With optB88-vdW//rev-vdW-DF2, we obtain for the reaction CH3CH* + O* → CH2CH* + OH* on Mo(110) (remark: not checked against measurements) a reaction energy with each species adsorbed separately of 0.49 eV.
With r2SCAN+rVV10//rev-vdW-DF2, we obtain for the reaction SiHOC(CH3)(CHC(CH3)(O))* → acac* + SiH* on Ir(111) (acac: acetylacetonate) (remark: not checked against measurements) a reaction energy with each species adsorbed separately of 0.24 eV.
Calculations on the reaction O-[C3H9Si]* + Hf(OiPr)4 → O-Hf(OiPr)3* + [C3H9Si]OiPr (Hf(OiPr)4 = tetraisopropoxohafnium) at a full inhibitor layer of (dimethylamino)trimethylsilane (bound by SiMe3(NMe2) + H* → SiC3H9* + C2H7N; 2.8 per nm²) on amorphous SiO2 with 4.1 OH/nm² (simulation cell cross-section 1.45 nm²) with rev-vdW-DF2//r2SCAN+rVV10 (remark: not checked against measurements; one patch of a glass that a learned potential made; the slab has a lower form) yield an energy of the adsorbed products relative to the separated reactants of -0.55 eV.
With rev-vdW-DF2, we obtain for the reaction SiH3* → SiH2* + H* on Ni/Si-terminated NiSi(111) (remark: not checked against measurements) a reaction energy with each species adsorbed separately of -0.44 eV.
Calculations on RuO4_ads → RuO3_ads + O_ads on aluminum-terminated RuAl(100) with rev-vdW-DF2 (remark: this method puts whole depositions too far uphill; the surface itself rearranges) yield a reaction energy with each species adsorbed separately of -0.16 eV.
With RPBE//rev-vdW-DF2, we obtain for the decomposition of adsorbed BN(C(CH3)(NCH3))(CH3) to adsorbed Me-amd and an adsorbed boron atom on Ru(0001) (Me-amd: N,N'-dimethylacetamidinate) (remark: not checked against measurements) a reaction energy with each species adsorbed separately of 0.98 eV.
With rev-vdW-DF2, we obtain for Al(CH3CH(CH2)CH3)3I* → Al(CH3CH(CH2)CH3)3* + I* on the Al-terminated γ-TiAl(110) surface (remark: this method puts whole depositions too far uphill) a reaction energy with each species adsorbed separately of 0.02 eV.
With r2SCAN+rVV10//rev-vdW-DF2, we obtain for the surface reaction CHNH* → CNH* + H* on the Ni-terminated δ-Ni2Si(100) surface (axes b < a < c) (remark: not checked against measurements) a reaction energy with each species adsorbed separately of 0.26 eV.
With optB88-vdW//r2SCAN+rVV10, we obtain for the reaction Ru(tmm)(CO)3 → Ru(tmm)(CO)2* + CO (Ru(tmm)(CO)3 = tricarbonyl(trimethylenemethane)ruthenium) at a full inhibitor layer of butanethiol (bound by BuSH + OH* → C4H9S* + H2O; 3.0 per nm²) on hydroxylated m-ZrO2(-111), bridging OH coverage 4.5 nm⁻² (simulation cell cross-section 1.33 nm²) (remark: not checked against measurements; a spectator ligand has slipped on or left its metal; the separated products may be too high) a reaction energy including product desorption, relative to the separated reactants of 1.23 eV.
Calculations on the reaction ZrCl* + H* → Zr* + HCl* on Si-terminated ZrSi2(021) (axes c < a < b) with rev-vdW-DF2 (remark: this method puts whole depositions too far uphill) yield a reaction energy with each species adsorbed separately of 2.65 eV.
With rev-vdW-DF2, we obtain for the surface reaction CHCNCH_ads → CHNCC_ads + H_ads on CoAl(110), Al/Co termination (remark: not checked against measurements) a reaction energy with each species adsorbed separately of 0.28 eV.
With optB88-vdW//rev-vdW-DF2, we obtain for Ta(NH2)I(ads) → Ta(NH)I(ads) + H(ads) on ε-TaN(10-11) (N termination) (remark: this method puts whole depositions too far uphill) a reaction energy with each species adsorbed separately of -1.07 eV.
With RPBE//rev-vdW-DF2, we obtain for HCl + O → OH + Cl (all species adsorbed on Si-terminated PtSi(011), unit cell with b < a < c) (remark: not checked against measurements; the surface itself rearranges) a reaction energy with each species adsorbed separately of -2.41 eV.
Calculations on the reaction Ni(Cp)* → Ni* + (Cp)* on Al/Ni-terminated NiAl(110) precovered with 2.4 Ni(Cp) per nm² (cell cross-section 1.64 nm^2) with rev-vdW-DF2 (remark: this method puts whole depositions too far uphill) yield a reaction energy with each species adsorbed separately of 0.74 eV.
Calculations on the reaction CHOH* → COH* + H* on N/Ti-terminated TiN(100) with RPBE//rev-vdW-DF2 (remark: not checked against measurements) yield a reaction energy with each species adsorbed separately of 0.99 eV.
Calculations on the surface reaction SiF4_ads → SiF3_ads + F_ads on Ti5Si3(0001), Si/Ti termination with rev-vdW-DF2 (remark: not checked against measurements; the program warned about an electronic state) yield a reaction energy with each species adsorbed separately of -1.48 eV.